Calculated properties

MnP-type nickel germanide, (1 1 1) facet, no spin | r2SCAN | work function: 4.66 eV
In2TeSe2 [#109] | DD-RSH-CAM with spin-orbit coupling | computed band gap: 2.65 eV
AlGa2InO6 [#2] | r2SCAN+rVV10 | shear modulus: 78 GPa | Young's modulus: 203 GPa
Mo2O5 (molybdenum(V) oxide) [#59] | r2SCAN+U | formation energy: -1.92 eV per atom
SnHf4N3 [#194] | r2SCAN | magnetic moment: 0.00 μB per atom
GaCu3 [#59], (0 0 1) facet | r2SCAN | work function: 4.60 eV
Cr4Sn3CP8O32 [#8] | r2SCAN+U (remark: the magnetic order is undecided) | magnetic moment: 0.29 μB per atom
NiCu23O24 [#2] | r2SCAN+U | bulk modulus: 165 GPa
chalcopyrite copper gallium telluride | r2SCAN | volume: 27.3 Å³ per atom
Sn5MnSr4O16 [#12] | r2SCANh (remark: the magnetic order is undecided) | largest atomic moment: 2.61 μB | magnetisation: 0.09 T | lead of parallel spins over the best other order: 0.0 meV per magnetic atom
Ni4BaO8 [#166] | r2SCAN+U | energy of a vacancy of O in a face: 1.17 eV
YNiAg [Pmma], (001) surface, no spin | r2SCAN | work function: 4.06 eV